Simulation summary

monoclinic HfO2 in P21/c, C on O's site next to Nb on Hf's site, charge +2, spin 1/2, on the O site with 3 Hf at a mean 2.08 Å, about C1 symmetry by r2SCAN on HSE06 geometries -> summed spin population Σρ(C) 0.64 electrons, summed spin population Σρ(Hf) 0.03 electrons, summed spin population Σρ(Nb) 0.08 electrons, summed spin population Σρ(O) 0.26 electrons
clean Si(001)-(2×1) surface, reaction GeH3SiH3(g) → GeH2SiH3* + H* (dissociative adsorption) at neighbouring atoms of two dimers in one row (bare Si and bare Si), simulation cell of area 2.36 nm² by r2SCAN+rVV10 (remark: this method missed its lab check on barriers) -> activation energy E$_{a}$ measured from the adsorbed state 0.24 eV, saddle-point energy relative to the reactant asymptote -0.50 eV, activation energy of the backward reaction 1.87 eV, overall energy barrier (largest rise from any state to a subsequent one) 0.24 eV
ZrN in Fm-3m, uniaxial tension along [111] superimposed on a constant hydrostatic pressure of 4 GPa, other stress components relaxed, stress and strain relative to the hydrostatic state by r2SCAN -> volumetric strain at a tensile strain of 15% 7.4 %, volumetric strain at a tensile strain of 17.5% 9.1 %, volumetric strain at a tensile strain of 20% 10.8 %
an In dangling bond (backed by two As and one O) near the interface of Al2O3 on In-terminated InAs(001), 0.7 Å into the InAs from interface 2, the lower cation-terminated (001) face of InAs against Al2O3, total charge +1, reaction: In-H + H on an anion → bare In + H2 by HISS + transition-state theory with a kT/h prefactor (remark: one path at one site in one model; not checked against measurements) -> decadic logarithm of the forward rate constant in 1/s, corrected for zero-point energy, at 125 °C 3.0, decadic logarithm of the forward rate constant in 1/s, corrected for zero-point energy, at 400 °C 7.3
GaAs, Pt interstitial ($\mathrm{Pt_{i}}$), neutral point defects, number density 1·10²⁰ cm⁻³ by r2SCAN + T-matrix and Boltzmann transport (remark: this method missed its lab check; rough, as an atom is too loosely held to be harmonic) -> thermal conductivity (lattice part, 200 K) 20.1 W/m-K, thermal conductivity (lattice part, 400 K) 13.7 W/m-K, thermal conductivity (lattice part, 600 K) 10.3 W/m-K
non-crystalline In–Ga–Zn oxide with [In]:[Ga]:[Zn] = 3:1:1, O atom (bonded to 2 In and 2 Zn; 2.49 Å from the defect) at interstitial H (charge +1; as a hydroxyl; nearest metals Zn at 2.3 Å, Zn at 2.5 Å, In at 2.6 Å, In at 2.8 Å and In at 2.8 Å) by r2SCAN (remark: such values missed their lab check; a learned potential made the glass; includes a lasting rearrangement of the glass) -> ¹⁷O NMR quadrupolar coupling parameter C_Q 3.34 MHz, η$_{Q}$ 0.65
N at the O site near the Al$_{0.25}$Ga$_{0.75}$N(0001) interface with Al$_{2}$O$_{3}$ on top, depth 0.7 Å in the amorphous Al$_{2}$O$_{3}$ from interface 1 (Ga-polar (0001) Al$_{0.25}$Ga$_{0.75}$N/a-Al$_{2}$O$_{3}$), site with 2 Al and 1 Ga neighbours by HSE06 (remark: one site in one model; this method missed its lab check) -> U_eff (q = +1) 0.75 eV, U_eff (q = 0) 1.10 eV
wurtzite Al0.67Sc0.33N with Y on 16.7% of the cation sites, (0001) film at +3% biaxial strain, one quasi-random Al24Sc16Y8N48 cell, uniform polarization reversal through the layered hexagonal structure by r2SCAN (remark: not checked against measurements) -> energy barrier for polarization reversal 75.2 meV per formula unit, energy of the polarization-reversed state with respect to the starting state, for a fixed dopant arrangement 0.8 meV per formula unit
reaction Si$_{3}$H$_{8}$* → SiH$_{3}$SiH$_{2}$* + SiH$_{3}$* on Si-terminated MnP-type RhSi(011) (b < a < c) with 12.6 Si per nm² preadsorbed, A = 1.58 nm² by optB88-vdW//rev-vdW-DF2 (remark: the same calculation in rev-vdW-DF2 missed its lab check on clean surfaces' barriers; the search may have missed a lower arrangement of the layer; it binds differently on the clean surface; the clean surface's value is doubtful) -> ΔE$_{a}$,app (covered − clean), with gas-phase reference states 0.31 eV
AlGaSb$_{2}$ in P-4m2, K-for-Ga substitution (KGa), ordered alloy by DD-RSH-CAM (remark: a further charge may be stable) -> most positive stable charge 0.00 e, lowest thermodynamically stable charge state -2 e
an adlayer of CO on Si/Ti-terminated Ti5Si3(0001), 1.44 nm² cell by rev-vdW-DF2 (remark: the surface itself rearranges; at best metastable in rev-vdW-DF2) -> work function for an areal density of 15.3 adsorbates per nm² 6.02 eV, average net Bader charge on each adsorbate at 15.3 nm^-2 -0.54 e
alpha-quartz SiO$_{2}$, S-for-O substitution adjacent to a S-for-O substitution (SO–SO), most stable geometry for each charge state by DD-r2SCAN (remark: not checked against measurements) -> relaxation volume in charge state +1 with the Fermi level at the valence band maximum 29.1 Å^3, ΔV$_{rel}$ (q = +1, E$_{F}$ = E$_{C}$) 49.8 Å^3
indium gallium oxide (amorphous, 3 In per 1 Ga), O atom (bonded to 4 In; 2.58 Å from the defect) at an O vacancy with one H 3.7 Å away (charge -1; as H on metal; the missing O was bonded to 2 In and 1 Ga; the metals nearest to the vacant site are In at 2.0 Å, In at 2.0 Å, In at 3.4 Å, In at 3.4 Å and In at 3.5 Å) by HSE06 on r2SCAN geometries (remark: such values missed their lab check; a learned potential made the glass; metals trap two of the electrons, and in HSE06 such forms are almost never as stable as charge +1) -> ¹⁷O NMR quadrupolar coupling parameter C_Q -2.04 MHz
the reaction CH3CH2OH* → CH3CHOH* + H* on Ru(0001) precovered with 5.9 CH3 per nm², 1.02 nm² cell by harmonic transition-state theory on optB88-vdW//rev-vdW-DF2 (remark: the same calculation in rev-vdW-DF2 missed its lab check on clean surfaces' barriers) -> 200 °C forward rate constant, log10(k/s⁻¹) 3.2, 300 °C forward rate constant, log10(k/s⁻¹) 4.8, 400 °C forward rate constant, log10(k/s⁻¹) 5.9, log10 k$_{b}$ (s⁻¹ per site, unit coverages) at 300 °C 5.1, base-10 logarithm of the reaction probability per incident gas molecule at 300 °C, if not blocked by the layer -6.2
Mg3CdTe4 in P-43m, B on Te's site, an ordered alloy, in the growth that favours it most, with chemical potentials relative to the elements of -0.04 eV for B and -1.03 eV for Te by r2SCAN+rVV10 with HSE06 band edges (remark: not checked against measurements) -> defect formation energy at mid-gap 4.95 eV
reaction Zr(N(CH3)2)3Cp(g) + 2 SiH3CH3(g) → ZrSi2(s) + 3 CH3NCH2(g) + 7/2 C2H4(g) + 3 H2(g) by r2SCAN+rVV10//rev-vdW-DF2 (remark: this method missed its lab check, putting depositions too far uphill) -> reaction energy from total electronic energies 6.26 eV, free energy change of the reaction at 200 °C, 1 bar of each gas 1.48 eV, free energy change of the reaction at 300 °C, 1 bar of each gas 0.59 eV, free energy change of the reaction at 400 °C, 1 bar of each gas -0.31 eV
capacitor at V = 0 (film: wurtzite Ga$_{0.67}$Sc$_{0.33}$N (0001), both electrodes: ZrN (111) with N termination), 8 cation layers thick, ordered alloy with zigzag minority-cation chains, rock-salt ZrN strained to match the film, abrupt single-domain model, interface with the polarization pointing away from it by r2SCAN+rVV10 (remark: not checked against measurements; an electrode reconstructed) -> interlayer spacing between the last cation layer of the film and the first electrode layer 3.39 Å, interface-plane rumpling on the electrode side 0.22 Å, σ$_{Bader}$ (electrode half next to the interface) 3.56 e/nm², average Bader charge of the film's outermost N atoms -1.71 e, greatest out-of-plane protrusion of the film's N atoms past its interfacial cation layer 0.73 Å
initially clean m-ZrO$_{2}$(001) with 5.6 HF/nm² adsorbed (rearranged structure), cell area 1.07 nm² by r2SCAN+rVV10 (remark: a rebuilt layer, which a real surface needn't reach) -> mean Bader charge of added F bonded to 2 Zr -0.77 e, d_F-Zr (avg.), added F bound to 2 Zr 2.152 Å
hexafluoroacetylacetone (enol) adsorbed on hydroxylated β-Ga2O3(010), with 5.8 terminal OH and 5.8 bridging OH per nm², coverage 0.73 per nm², intact by r2SCAN+rVV10 (remark: not checked against measurements) -> adsorption energy, defined as E(adsorbate/surface) − E(surface) − E(free adsorbate) -1.19 eV
P63mc GaN containing 1.2×10²¹ cm⁻³ of Ti_Ga substitutional defects (2.78% of Ga sites), neutral-dopant supercell, cell held at the pristine r2SCAN lattice, mirror-only site symmetry, spin-orbit coupling omitted by LAK on r2SCAN geometries (remark: not checked against measurements; another form is close in energy, and other methods may prefer it; dopant states pin the Fermi level, so the carrier count is an estimate) -> minority-channel Ti d-level centroid in the conduction band, E − E$_{VBM}$ 4.89 eV, E − E$_{V}$ at the bottom of the minority-spin Ti d conduction-band level 4.26 eV, maximum energy of the minority-spin Ti d level within the conduction band above the VBM 5.45 eV, electron filling of the minority-spin titanium d level within the conduction band 0.0 %, percentage of the minority-spin Ti d level in the conduction band residing on the Ti atom 58 %
distorted, bare (100) slab of cubic TaN, C atom (bonded to 3 C and Ru) of intact adsorbed Ru(EtCp)2, adsorbed at a surface density of 0.65 × 10¹⁴ per cm² by r2SCAN ΔSCF on r2SCAN+rVV10 geometries (remark: its lab check passed, but had no case like this; the thin slab distorts; the surface is metastable, as it has a lower form; a lower magnetic state wasn't used; partly dissociated, with a bond stretched by over 18%; the slab is probably too thin, so it may be 0.4 eV off; a bond of the surface opens) -> C 1s core-level binding energy relative to E$_{F}$ (calibrated against one experimental peak) 284.86 eV
surface reaction HCl(a) → Cl(a) + H(a) over Si-terminated IrSi(011) (cell axes b < a < c) precovered by F at 12.7 per nm², A = 1.57 nm² by optB88-vdW//rev-vdW-DF2 (remark: the same calculation in rev-vdW-DF2 missed its lab check on clean surfaces' barriers; the layer has a lower arrangement that the search missed; the surface itself rearranges; counts from the reactant's rearranged layer; the search may have missed a lower arrangement of the layer; may include a further rebuilding of the surface; the layer is metastable; any barrier to entering the layer is left out; only an estimate, as no saddle converged) -> E$_{TS}$ − E(gas-phase reactant) -0.01 eV
indium zinc oxide (amorphous, 2 In per 1 Zn), In atom (neighbours O at 2.08, 2.15, 2.19, 2.25 and 2.61 Å; H at 1.82 Å; nearest metal In at 3.04 Å; 1.82 Å from the defect) at interstitial H (charge -1; as H on metal; nearest metals In at 1.8 Å, In at 1.9 Å, Zn at 2.6 Å, In at 3.2 Å and Zn at 3.5 Å) by r2SCAN (remark: such values missed their lab check, which had only other elements; a learned potential made the glass; usually not the lowest form at this charge) -> ¹¹⁵In nuclear quadrupole coupling constant (C_Q) 319 MHz, η$_{Q}$ 0.17
4H-SiC in P63mc, Cd on Si's site, 4H polytype, charge -1, spin 1/2, on the hexagonal site of Si, about C1 symmetry, nucleus: Si with 4 C at 1.85 to 1.89 Å, 1.85 Å from the atom with the most spin by r2SCAN on HSE06 geometries (remark: the isotropic part lacks core polarization) -> A$_{iso}$(²⁹Si) 25.4 MHz, axial spin-dipolar term b of the ²⁹Si A-tensor (A∥ = a$_{iso}$ + 2b) -1.11 MHz